PBEsol on HSE06 geometries gives a Si dangling bond (backed by three Si, a model of the Pb1 centre) with N in place of the Si (charge 0; 1.2 Å into the Si from the interface; nearest its centre are N at 0.0 Å, Si at 1.8 Å and Si at 1.8 Å) in a stack of Si(001) with an overlayer of SiO$_{2}$ (remark: atoms' shifts narrowly missed their lab check; one small model of the interface) a defect-induced initial-state Si 2p binding-energy shift for one atom 1.8 Å from the defect center (lower-valued of 2 site types at that distance) of 0.34 eV, an average initial-state Si 2p BE shift due to the defect for the 2 atoms in the higher-valued of 2 groups 1.8 Å from its center of 0.82 eV, an initial-state contribution to the defect-induced O 1s binding-energy shift ΔE$_{B}$, averaged over 2 atoms at a distance of 2.8 Å from the defect center of -0.04 eV, an initial-state contribution to the defect-induced O 1s binding-energy shift of an atom 3.0 Å from the defect's center of -0.10 eV, an initial-state contribution to the defect-induced Si 2p binding-energy shift of an atom 3.2 Å from the defect's center of -0.15 eV and an initial-state contribution to the defect-induced Si 2p binding-energy shift of an atom 3.3 Å from the defect's center of -0.13 eV.